First-principles data

We ran transition-state theory on optB88-vdW//r2SCAN+rVV10 (no better than guessing on published processes) on the initial uptake of MoO2Cl2 after the inhibitor butylphosphonic acid (100 Pa; a full layer wherever it stays) on bare Cu(111) versus amorphous HfO2 with 6.7 OH per nm² (precursor at 10 Pa) (remark: r2SCAN+rVV10 missed its lab check on sticking probabilities; first steps on ideal surfaces, not a film's selectivity; one patch of a glass that a learned potential made; the limits are for a further step that takes 1 s or no time; this approach missed its lab check on selectivity; uptake on Cu(111) is rough; uptake on HfO2 is rough) and found that its lower bound on log10 of the ratio of uptake rates, Cu(111) to HfO2, at 400 °C is -10.1, its lower bound on log10 of the ratio of uptake rates, Cu(111) to HfO2, at 550 °C is -10.5, its upper bound on log10 of the uptake-rate ratio, Cu(111) to HfO2, at 400 °C is -8.4 and its upper bound on log10 of the uptake-rate ratio, Cu(111) to HfO2, at 550 °C is -6.7.

When H in an interstitial position in β-silicon nitride (charge 0, spin 1/2, about C3h symmetry, nucleus: N with 3 Si at 1.74 Å, 2.44 Å from the atom with the most spin, mean of 3 alike) is calculated with DD-PBE0 on HSE06 geometries (remark: this charge is never the stable one), the ¹⁴N isotropic hyperfine coupling constant is 4.97 MHz, the ¹⁴N anisotropic hyperfine constant b (A∥ = a + 2b) is 2.67 MHz, the e²Qq/h (¹⁴N) is -2.32 MHz and the net spin within the atom's Voronoi cell is 0.043 electrons.

When an N dangling bond (backed by three Ga) near the interface of Al2SiO5 on GaN(0001) (1.2 Å into the GaN from interface 2, the N face, (000-1), of GaN against Al2SiO5) is calculated with HSE (remark: one site in one model; this method missed its lab check), the isotropic HFCC (14N) of the atom with the largest spin population, charge state 0 is 33.9 MHz.

When Hf(OMe)4 adsorbed on bare Co(0001) (coverage 0.68 per nm², intact) is calculated with r2SCAN+rVV10, the shortest Hf(adsorbate)-Co(surface) bond length is 2.56 Å, the shortest O(adsorbate)-Co(surface) bond length is 2.10 Å, the largest change in Hf-O bond length on adsorption is 0.237 Å and the largest change in C-O bond length on adsorption is 0.046 Å.

When the gas-phase dissociation SI2 → SI + I is calculated with CCSD(T)//ωB97X-D3(BJ) (remark: not checked against measurements), the BDE at 0 K is 1.53 eV.

When the transition state of the gas-phase ligand exchange SiCl(CH3)3 + AlH3 → SiH(CH3)3 + AlH2Cl (singlet path) is calculated with ωB97X-D3(BJ), the magnitude of the imaginary wavenumber is 197 cm⁻¹, the r(Si–Al) for the extra bond linking the two reactants is 2.97 Å, the MBO of the extra Si–Al bond between the two reactants is 0.17 and the Hirshfeld charge of the first reactant fragment is 0.10 e.

We ran r²SCAN on H_i in a supercell of m-HfO2(001) between TaC(001) electrode slabs (1.9 Å from the electrode's outer plane at interface 1, 7.5×10¹³ per cm²) (remark: one site in one model) and found that its defect-induced gain in Bader electrons of the electrode is -0.45, its shortest bond distance from the H atom, to a neighboring Ta is 1.97 Å and its Q_Bader(H) is -0.57 e.

When a free pair of neutral vanadium atoms (lowest electronic state found, classical scattering by the repulsive part of the potential, by centre-of-mass energy) is calculated with scalar-relativistic ωB97M-V (remark: not checked against measurements), the elastic momentum-transfer cross section Qm at 100 eV is 2.81 Å², the elastic momentum-transfer cross section Qm at 300 eV is 1.77 Å², the elastic momentum-transfer cross section Qm at 1000 eV is 0.979 Å² and the elastic momentum-transfer cross section Qm at 3000 eV is 0.478 Å².

We ran PBEsol + defect scattering theory on a Ca antisite on the Si site in calcium monosilicide (CaSi) (Cmcm, no. 63) (remark: not checked against measurements) and found that its orientationally averaged specific residual resistivity (dilute limit) is 76.8 μΩ cm per at.%.

We ran a collision-limit estimate on CCSD(T)//PBE0-D3(BJ) on the gas-phase reaction CHF3 → CF3 + H (remark: not checked against measurements) and found that its maximum possible log10 k∞ at 200 °C, k∞ in s⁻¹ is -32.4, its maximum possible log10 k∞ at 300 °C, k∞ in s⁻¹ is -23.8 and its maximum possible log10 k∞ at 400 °C, k∞ in s⁻¹ is -17.7.

When decomposition of adsorbed CH3CH(CH3)NCHCO to adsorbed CH3CH(CH3)NCH and adsorbed CO on the Ni(111) surface is calculated with optB88-vdW//rev-vdW-DF2 (remark: the same calculation in rev-vdW-DF2 missed its lab check), the activation energy (Ea) relative to the adsorbed reactant state is 0.46 eV.

We ran PBE0-D3(BJ)/SMD//B3LYP-D4 on the wet-etch step in which aqueous OH⁻ cleaves Si(OH)2F-F at the Si-F bond (3 further explicit waters, etchant at 1 mol/L, associative path) (remark: this method missed its lab check; the change with temperature is unreliable) and found that its lg(k/s⁻¹) per bond from Eyring theory at 80 °C and c(etchant) = 1 mol/L is 4.3.